CaGa$_2$Pt$_2$Sr in P$\bar{3}$m1, trigonal; LDA (VWN); computed band gap: 0.00 eV
MgO$_3$Si in R32, rhombohedral, at 6 GPa; evGW0@r²SCAN; computed lowest direct band-gap energy E$_{dir}$: 9.227 eV [experimental value: MgO3Si (enstatite, Pbca) at ambient pressure: band gap = 8.8 eV (300 K, normal-incidence specular reflectance)]
Li2SiSe3 in Cc; DFT (r2SCAN); computed band gap: 3.06 eV
CsIn$_2$KO$_2$ in Cm, monoclinic, [001], [010] shear strain component = +2.4%; PET-OMat-S (machine-learned potential); ΔE vs. the undeformed cell: 0.668 meV/atom; shearing stress (τ): 0.325 GPa
polar orthorhombic HfO$_2$ in Pca2$_1$, orthorhombic, -4.5% uniaxial strain parallel to [001]; PET-MAD-S 1.6 (machine-learned potential); average lattice thermal conductivity at room temperature: 13.26 W/m-K; average lattice thermal conductivity of the isotopically pure crystal at room temperature: 13.31 W/m-K [experimental value: unstrained HfO2 (phase not stated): thermal conductivity = 1.67 W/(m K) (311 K)]
L21 Fe$_2$GaMn; hybrid DFT (HSE06) (remark: not the ground state; doubtful; without LO-TO splitting); maximum zone-center phonon frequency (no LO-TO splitting): 184 cm⁻¹
AlAuLa in C2/m, monoclinic; MACE-MPA-0 (machine-learned potential); bulk modulus K: 43 GPa
AlCaZn in Imma, orthorhombic; PET-OMAD-S (machine-learned potential) (remark: without LO-TO splitting); maximum zone-center phonon frequency (no LO-TO splitting): 313 cm⁻¹
AgPSn in R3m, rhombohedral; hybrid DFT (HSE06); theoretical density: 5.213 g cm⁻³; mean nearest-neighbor separation: 2.459 Å; unit cell dimension a: 3.883 Å; unit-cell parameter c: 18.85 Å; average distance from the Sn site to its 4 nearest neighbors: 2.574 Å
BeSe in P4/nmm, +0.5% uniaxial strain along [100]; HSE06+D3; volume per atom: 18.7 A^3/atom
Au$_2$Br$_3$Cl in Pm, monoclinic, at 8 GPa; optB86b-vdW; average DOS within approximately ±0.2 eV of the Fermi level: 0.478 states/eV per atom
NbWIrCu in Pmm2; DFT (PBEsol); lowest zone-center optical phonon frequency (negative if imaginary): 87.66 cm⁻¹; electron-phonon coupling parameter: 0.467; electron mean free path (EMFP) at room temperature: 5.442 nm
As$_4$BaMg$_2$Sr$_3$ in Cm, monoclinic; DFT (r2SCAN); average electronic part of the relative permittivity: 7.607; direction-averaged n(0): 2.758
GaAlS3 in Cc, +0.5% uniaxial strain along [001]; PET-OMat-S (machine-learned potential); volume per atom: 22.8 A^3/atom
AlB$_3$P$_2$Sb$_2$ in Cmm2, orthorhombic, at 6 GPa; PET-MAD-S 1.6 (machine-learned potential); lowest zone-center optical phonon frequency (negative if imaginary): 91.76 cm⁻¹
Co$_2$FeNPd in P4/mmm, tetragonal; DFT (r2SCAN); volume per atom: 11.0 A^3/atom